DFT results

HISS gives a (001)-oriented surface of AgCuSb [#129] (t_film = 12.6 Å) a work function φ of 4.7 eV.

GGA-PBEsol gives a (101)-oriented surface of Sr3Au2Sn [#123] (t_film = 14.4 Å) a work function φ of 3.2 eV.

optPBE-vdW gives a (110)-oriented surface of MgZr3Pt2PdAl2 [#38] (t_film = 5.2 Å) a work function φ of 3.9 eV.

GGA-PBEsol gives a (100)-oriented surface of FeSb2O6 [#136] (t_film = 7.0 Å) a work function φ of 5.9 eV.

r2SCAN+D3(BJ) predicts that a (10-11)-oriented surface of Ag4In [#166] (t_film = 7.7 Å) has a work function φ of 4.0 eV.

SCAN+rVV10 predicts that a (010)-oriented surface of Ag2CuAl2 [#44] (t_film = 5.6 Å) has a work function φ of 4.3 eV.

optB88-vdW gives a (110)-oriented surface of SnPtGe [#216] (t_film = 6.6 Å) a work function φ of 4.4 eV.

HSE03 predicts that a (001)-oriented surface of Ti2Au [#139] (t_film = 11.1 Å) has a work function φ of 4.2 eV.

LDA predicts that a (100)-oriented surface of stannite Cu2FeSnS4 (t_film = 10.8 Å) (remark: not the ground state) has a work function φ of 5.3 eV.

HSE predicts that the (100) surface of SrCuGaN [P4/nmm] (15.0 Å film) has a work function φ of 2.7 eV.

GGA-PBEsol gives a (100)-oriented surface of Ca8Ga2Si [#12] (t_film = 8.5 Å) a work function φ of 2.8 eV.

GGA-PBEsol predicts that a (110)-oriented surface of TiV3 [#63] (t_film = 9.9 Å) has a work function φ of 3.6 eV.

HISS gives a (110)-oriented surface of Sc3Te2Se2 [#12] (t_film = 11.1 Å) a work function φ of 4.0 eV.

r²SCAN gives the (11-20) surface of Mg4IrPtAl2 [P-6m2] (4.3 Å film) a work function φ of 3.7 eV.

r²SCAN gives a (010)-oriented surface of HfPtSi [#11] (t_film = 3.9 Å) a work function φ of 4.5 eV.

GGA-PBEsol gives a (110)-oriented surface of Ti5Ru4Zn [#123] (t_film = 8.6 Å) a work function φ of 4.6 eV.

GGA-PBEsol predicts that a (100)-oriented surface of Au2Zn2In [#127] (t_film = 3.9 Å) has a work function φ of 4.4 eV.

MS1 gives a sheet of NbWS3Se [P21/m] (2 layers) a work function φ of 5.7 eV.

r²SCAN gives a slab model of the (10-10) surface of Sc3RhAl3Sn2 (approximately 12 Å thick, indexed in the unit cell of the ordered structure) a work function φ of 3.7 eV.

r2SCAN+rVV10 predicts that a (110)-oriented surface of Ta4Mn [#87] (t_film = 5.1 Å) has a work function φ of 4.3 eV.

LDA gives a (110)-oriented surface of Sn3AsTe2 [#139] (t_film = 12.1 Å) a work function φ of 4.6 eV.

GGA-PBEsol predicts that a (101)-oriented surface of YPdBi2 [#129] (t_film = 8.2 Å) has a work function φ of 4.2 eV.

vdW-DF-C09 predicts that a (11-20)-oriented surface of CuS2 [#166] (t_film = 12.7 Å) has a work function φ of 5.0 eV.

r2SCAN+rVV10 gives a (010)-oriented surface of AgCuNiSn [#40] (t_film = 8.9 Å) a work function φ of 4.5 eV.

GGA-PBEsol gives a (001)-oriented surface of Ca2In2Bi3 [#12] (t_film = 10.5 Å) a work function φ of 4.1 eV.

MS1 predicts that a (010)-oriented surface of MoAs2 [#36] (t_film = 11.7 Å) has a work function φ of 4.8 eV.

GGA-PBEsol predicts that the (110) surface of ScPdNiGa [F-43m] (8.7 Å film) has a work function φ of 4.0 eV.

r²SCAN gives a slab model of the (11-20) surface of RbPdF6 (about 8 Å thick, orientation given in the ordered crystal's axes, with bromine in place of the outermost fluorine) a work function φ of 6.4 eV.

GGA-PBEsol predicts that the (100) surface of CaRh2Si2 [I4/mmm] (6.1 Å film) has a work function φ of 4.3 eV.

r²SCAN gives a (100)-oriented surface of Sc2In3GaN6 [#12] (t_film = 9.6 Å) (remark: doubtful) a work function φ of 4.2 eV.

EV93 predicts that a (10-10)-oriented surface of Hf3Zr3AuSb2 [#189] (t_film = 13.3 Å) has a work function φ of 3.5 eV.

HSE gives a (110)-oriented surface of La3Pd2Au3 [#63] (t_film = 7.7 Å) a work function φ of 3.1 eV.